Computed values

compound	space group	case	method	remark	result
cubic zinc sulfide	-	S vacancy defect, net spin 1 μB at charge +1 and 0 μB at charge 0	DD-r2SCAN	one charge is never the lowest (negative U); one vibration describes it poorly; such values missed their lab check	mean number of phonons emitted (Huang–Rhys factor) on relaxing in charge state +1 from the charge 0 geometry 140; effective vibrational quantum ħΩ at charge +1 along the generalized coordinate Q between charge states +1 and 0 9 meV; mean number of phonons emitted (Huang–Rhys factor) on relaxing in charge state 0 from the charge +1 geometry 89; effective vibrational quantum ħΩ at charge 0 along the generalized coordinate Q between charge states +1 and 0 14 meV; FWHM at 0 K of the luminescence from electron capture by a centre of charge +1 0.25 eV
m-hafnium oxide	-	Si-H pair (Si_Hf–H_i), net spin 0 μB at charge +1 and 1 μB at charge 0	DD-r2SCAN	one charge is never the lowest (negative U); one vibration describes it poorly; such values missed their lab check	mean number of phonons emitted (Huang–Rhys factor) on relaxing in charge state +1 from the charge 0 geometry 53; effective vibrational quantum ħΩ at charge +1 along the generalized coordinate Q between charge states +1 and 0 57 meV; effective vibrational quantum ħΩ at charge 0 along the generalized coordinate Q between charge states +1 and 0 31 meV
wurtzite ZnO	P63mc	P on O's site, net spin 0 μB at charge +1 and 1 μB at charge 0	DD-r2SCAN	one charge is never the lowest (negative U); a lower electronic state was found; one vibration describes it poorly; from an extrapolated curve; such values missed their lab check	mean number of phonons emitted (Huang–Rhys factor) on relaxing in charge state 0 from the charge +1 geometry 86